Simulation summary

## dried amorphous SiO2, with strained, exposed Si and 1.4 free OH per nm², F atom (in C4F6; bonded to C; F-C 1.36 Å; one of 4 alike) of reacted hexafluorobutadiene (inserted into a surface Si-O bond), coverage 0.69 per nm²
PBEsol ΔSCF on r²SCAN+rVV10 geometries results
remark: not checked against measurements; one small patch, and a learned potential made the glass; the surface is metastable, as it has a lower form; other products may be lower
core-level F 1s binding-energy shift (relative to F bonded to C in gaseous C4F6, 1.31 Å from its heavy neighbour): -1.68 eV

## elementary step CH3CH2CH2CH3* + * → CH3CH2CH2CH2* + H* on Ir(211)
RPBE//rev-vdW-DF2 results
remark: the reactant is unbound in this method, so this means little
activation barrier from the adsorbed reactant: 0.47 eV

## amorphous InGaZnO4 (cooled at 270 K/ps), In atom (bonded to 5 O; 3.09 Å from the defect) at interstitial H (charge +1; as a hydroxyl; nearest metals In at 2.7 Å, Zn at 2.8 Å, In at 2.8 Å, In at 3.1 Å and In at 3.1 Å)
LAK on r²SCAN geometries results
remark: such values missed their lab check, which had only other elements; a learned potential made the glass; includes a lasting rearrangement of the glass
quadrupole coupling C_Q of ¹¹⁵In: 310 MHz

## the gas-phase reaction MoO2Br2 + Si(OSiH3)3 → MoOBr2 + Si(O)(OSiH3)3, second reactant: a molecular model of an E′ centre, which is a threefold Si with an unpaired electron; surface modeled: silica
collision-limit rate theory on CCSD(T)//ωB97X-D3(BJ) results
remark: not checked against measurements; no saddle was found, and the real rate may be far lower; the pair has a much lower bound form, so the molecule may stay on the site instead; the pair may be trapped as a complex
log10 of an upper bound on the rate constant in cm³ molecule⁻¹ s⁻¹ (100 °C, high-pressure limit): -22.5
log10 of an upper bound on the rate constant in cm³ molecule⁻¹ s⁻¹ (200 °C, high-pressure limit): -19.5
log10 of an upper bound on the rate constant in cm³ molecule⁻¹ s⁻¹ (300 °C, high-pressure limit): -17.5
log10 of an upper bound on the rate constant in cm³ molecule⁻¹ s⁻¹ (400 °C, high-pressure limit): -16.1

## Si(110) covered with hydrogen except at the reacting site, band of the Si-H stretch of SiH bonded to three Si (2 modes per cell) at the reacting site before the step SiH3* → SiH* + H2(g) (at two bonded surface atoms (Ge-SiH3 and Ge-H)), supercell cross-section 1.3 nm²
rev-vdW-DF2 results
harmonic wavenumber (intensity-weighted mean): 2078 cm-1

## bare Al(110) following chlorine adsorption, 4.4 × 10¹⁴ cm⁻² Cl added, reaction HCl(g) → Cl(surface) + 1/2 H2(g), 0.90 nm^2 surface supercell
r²SCAN+rVV10 results
remark: this method missed its lab check
mean reaction energy (from zero up to this coverage): -1.55 eV

## otherwise H-covered Ge(110), reaction AsH3(g) → AsH2* + H* (dissociative adsorption) at two bonded surface atoms (bare Ge and bare Ge), 1.36 nm² cell
r²SCAN+rVV10 results
As-Ge distance at the transition state (a bond that the reaction forms): 2.47 Å
H-Ge distance at the transition state (a bond that the reaction forms): 1.98 Å
As-H distance at the transition state (a bond that the reaction breaks): 1.73 Å
lower bound on the transition state's imaginary frequency: 858 cm-1

## hydroxylated m-HfO2(001), OH_br density = 7.6 nm⁻² (br = bridging), reaction O-Hf(C5H5)(NMe2)2* + H2O → O-Hf(C5H5)(NMe2)(OH)* + HNMe2 (co-reactant's ligand exchange; following O-H* + HfCp(NMe2)3 → O-Hf(C5H5)(NMe2)2* + HNMe2; the grafted Hf is bonded to two O and one OH of the surface), periodic surface cell, 1.06 nm²
transition-state theory on ωB97M-V//r²SCAN+rVV10 results
remark: r2SCAN+rVV10 missed its lab check on barriers; a higher saddle may lie on the way; the barrier may be largely the molecule's release from another site
log10 of the rate of crossing the barrier in s⁻¹ (from the gas at 1 Torr, per free site, 200 °C): 1.6
log10 of the rate of crossing the barrier in s⁻¹ (from the gas at 1 Torr, per free site, 300 °C): 1.6
log10 of the rate of crossing the barrier in s⁻¹ (from the gas at 1 Torr, per free site, 400 °C): 1.7
log10 of the rate constant of crossing the barrier in s⁻¹ (from the adsorbed state, 100 °C): 0.8
log10 of the rate constant of crossing the barrier in s⁻¹ (from the adsorbed state, 200 °C): 3.3
log10 of the rate constant of crossing the barrier in s⁻¹ (from the adsorbed state, 300 °C): 4.9

## interstitial N at the coincidence interface of NiAl(110) with Ta-terminated WC-type TaN(0001), 1 solute per 1.51 nm², 13:20 surface unit cell match, twist angle 16.1°, TaN strain 1.5% and -0.6%
r2SCAN results
remark: not checked against measurements; an idealized interface, with no sites tried inside the TaN; the host has moments that may be an artifact; the conductor would break within itself first
free-surface segregation energy from an interstitial site in bulk NiAl (negative if bound) (solute on the TaN fracture surface): -4.35 eV

## asymmetric 24° (-2 -8 10 5)/(-11 5 6 3) grain boundary in hcp Ru
r2SCAN results
radius of the largest interstitial hole, to the nearest nucleus: 2.10 Å

## amorphous Al2O3 with 7.2 OH per nm², reaction O-H* + Mo(PhEt)2 → O-Mo(PhEt)(PhEt·H)* (Mo(PhEt)2 = bis(ethylbenzene)molybdenum) at a full inhibitor layer of acetylacetone (enol) (bound by Hacac + OH* → C5H7O2* + H2O; 3.6 per nm²), less one molecule per cell,, 1.11 nm² cell
r²SCAN+rVV10 results
remark: not checked against measurements; a lower path may exist; an unconfirmed saddle; one patch of a glass that a learned potential made; the slab has a lower form
transition-state energy (relative to the separated reactants): 2.41 eV
shift of the transition-state energy by the inhibitor (inhibited less uninhibited surface, each at its best site): 2.14 eV

## a-TiO2 (4.1 OH/nm²), tricarbonyl(trimethylenemethane)ruthenium adsorbed on a full inhibitor layer of bis(dimethylamino)dimethylsilane (bound by SiMe2(NMe2)2 + H* → SiC4H12N* + C2H7N; 2.0 per nm²), less one molecule per cell,, simulation cell cross-section 1.46 nm²
ωB97M-V//r²SCAN+rVV10 results
remark: not checked against measurements; one patch of a glass that a learned potential made
molecular adsorption energy (negative if bound): -0.87 eV

## Sb at the Σ5 symmetric tilt grain boundary on the (310) plane with [001] tilt axis in fcc Cu, on a Cu site at a distance of 2.1 Å from the grain boundary plane, 1 solute atom per 0.81 nm² of boundary
r2SCAN results
remark: this method missed its lab check
segregation energy from a substitutional site in bulk Cu (negative if bound): -0.38 eV

## monolayer h-BN, etch step ClF3(g) → ClF2 (near the surface, with no covalent bond to it) + F (on 1 B), where the ClF2 is held as an anion (ClF3 breaking its Cl-F bond), 1.35 nm² cell
r²SCAN+rVV10 results
F-Cl distance at the transition state (a bond that the reaction breaks): 2.10 Å
lower bound on the transition state's imaginary frequency: 252 cm-1

## Ta solute at the bcc Mo Σ13 (431)[-111] STGB, 0.99 solutes per nm² of boundary
RPBE results
remark: the same calculation in r2SCAN missed its lab check
segregation energy from its most stable site in bulk Mo (negative if bound) (most stable site): -0.20 eV

## tetragonal Au2Be (I4/mmm)
LAK results
remark: not checked against measurements
ballistic conductance per area (across the (001) plane): 0.834 ×10¹⁵ S/m²
ballistic conductance per area (across the (100) plane): 0.869 ×10¹⁵ S/m²
ballistic conductance per area (across the (110) plane): 0.835 ×10¹⁵ S/m²
ballistic conductance per area (across the (101) plane): 0.859 ×10¹⁵ S/m²
ballistic conductance per area (across the (111) plane): 0.852 ×10¹⁵ S/m²
ballistic conductance per area (mean over all planes): 0.858 ×10¹⁵ S/m²

## rhombohedral MoS2, Ga-on-Mo substitution, Δμ_i = 0 for all elements, relative to the elemental phases
HSE06 results
remark: a hybrid suits this metal reservoir poorly; not checked against measurements
formation energy with Fermi level in mid gap: 4.51 eV
most stable charge with Fermi level in mid gap: -1 e
formation energy with Fermi level at valence band top (charge 0): 4.89 eV
formation energy with Fermi level at valence band top (charge -1): 5.18 eV
formation energy with Fermi level at valence band top (charge -2): 5.93 eV
formation energy with Fermi level at valence band top (charge -3): 7.14 eV

## SiH3OC(CH3)(CHC(CH3)(O))* → acac* + SiH3* on the Si-terminated IrSi(011) surface (b < a < c), acac: acetylacetonate
RPBE//rev-vdW-DF2 results
remark: the path may rise further; it probably has a faster way to split; only an estimate, as no saddle converged; further bonds break past the saddle
energy of the transition state relative to the gas-phase reactant: 0.88 eV

## β-Si3N4 (P63/m), O-on-N substitution, N site in a shell of 3 Si, mean radius 1.73 Å, charge states +1 and 0 with net moments of 0 μB and 1 μB respectively
HSE06 results
remark: one charge is never the lowest (negative U); such values missed their lab check
relaxation energy (charge +1, from the geometry of charge 0): 2.75 eV

## hexagonal ZrB2 (P6/mmm), AlB2-type, (10-10)[-12-10] shear, other stress components relaxed
r2SCAN results
true shear stress (at 19.2% shear strain): 35.6 GPa
true shear stress (at 21% shear strain): 33.2 GPa

## non-crystalline In-Zn oxide of metal composition In:Zn = 1:2, O atom (neighbours Zn at 1.88 Å (which has 3 O), In at 2.16 Å (5 O), In at 2.23 Å (6 O), In at 2.51 Å (6 O); 2.62 Å from the defect) at an O vacancy (charge +2; the missing O was bonded to 2 In and 2 Zn; nearest metals In at 2.2 Å, Zn at 2.3 Å, Zn at 2.4 Å, In at 2.6 Å and Zn at 3.4 Å)
LAK on r²SCAN geometries results
remark: such values missed their lab check; a learned potential made the glass; includes a lasting rearrangement of the glass; the sign means little, as η is near 1
quadrupole coupling C_Q of ¹⁷O: 1.46 MHz
field-gradient asymmetry η: 0.97

## amorphous ZrO2, one N2 molecule, at one cell's lowest site, centred 2.01 Å from the nearest atom of the undisturbed glass, closest contact N to Zr 2.41 Å
PBE0-D3(BJ) on r²SCAN+rVV10 geometries results
remark: not checked against measurements; a learned potential made the glass; for the intact gas, which may also react with the glass
solution energy (from the free gas, negative if bound): 0.96 eV

## cubic PtAl2 (Fm-3m), fluorite structure, uniaxial tension along [100], all other stress components relaxed
r2SCAN results
remark: past the first instability in r2SCAN
volume change (at 40% tensile strain): 11.4 %
volume change (at 42.5% tensile strain): 12.6 %
volume change (at 45% tensile strain): 13.8 %
volume change (at 47.5% tensile strain): 15.1 %
volume change (at 50% tensile strain): 16.3 %
volume change (at 52.5% tensile strain): 17.6 %

## non-crystalline In-Ga oxide of metal composition In:Ga = 3:1, O atom (bonded to 3 In; 2.98 Å from the defect) at an O vacancy holding one H (charge -1; as H on metal; the missing O was bonded to 3 In and 1 Ga; nearest metals In at 2.0 Å, Ga at 2.1 Å, In at 2.5 Å, In at 3.3 Å and In at 3.6 Å)
r2SCAN results
remark: not checked against measurements; a learned potential made the glass; it may ionize in a larger cell; metals trap two of the electrons, and in HSE06 such forms are almost never as stable as charge +1; includes a lasting rearrangement of the glass; without the cell's charged background, about 0.2 eV higher per unit of positive charge; with the core hole its sign may differ
initial-state O 1s binding-energy shift (relative to its element's mean in the defect-free film): -0.10 eV
initial-state O 1s binding-energy shift (relative to the same atom without the defect): 0.29 eV